1. manganese technetium oxide (Mn₂TcO₆) in P3̄1m: r²SCANh maximum on-site magnetic moment 2.48 μ_B, magnetisation μ_0M 0.00 T, energy of the lowest non-ferromagnetic order relative to the ferromagnetic state -52 meV per magnetic atom
2. Ta₈Mn₇In₅ intermetallic in Pmmm: r²SCAN V/N 17.1 Å3/atom
3. ZrNb3Mn4Si4 in Pm, (101) surface: r²SCAN E_surf 2.44 J/m2
4. LiSi₂BN₄ in I4̄: HSE06 theoretical VBM–CBM gap 4.40 eV
5. aluminum iridium oxide (Al₂IrO₆) in P3̄1m: r²SCAN K_0 256 GPa
6. mercury zinc indium selenide (HgZn₂In₄Se₉) in C2, light: sun, lifetime: 1, gap: G0W0, bands: semilocal: a photovoltaic cell's simulation (drift-diffusion, with G0W0's gap and AMSET on r²SCAN's bands) solar cell efficiency 17.5 %, open-circuit voltage under solar illumination 1.14 V, short-circuit photocurrent normalised to incident solar power 188 mA/W, FF under sunlight 82 %
7. iron indium telluride (FeIn₂Te₄) in Pmn2₁: r²SCAN calculated density 5.45 g/cm^3, ΔE vs. competing phases 63 meV per atom, atomization energy per atom 2.95 eV/atom
8. AuGeN in P21/m: r²SCAN calculated density 10.37 g/cm^3, ΔE vs. competing phases 67 meV per atom, atomization energy per atom 4.06 eV/atom, electronic density of states at the Fermi level N(E_F) 0.15 per eV per atom
9. Tl2Te in P63/mmc: r²SCAN+rVV10 net spin moment 0.00 μB/atom
10. vanadium indium antimonide (V₆InSb) in Pm3̄: r²SCAN calculated density 7.12 g/cm^3, ΔE vs. competing phases 38 meV per atom, atomization energy per atom 4.24 eV/atom, electronic density of states at the Fermi level N(E_F) 0.17 per eV per atom
11. K₃Na₂SiP₃ in Cmce: LAK V/N 25.3 Å3/atom
12. IrWSe5 in P1: r²SCAN+rVV10 E_form -0.41 eV/atom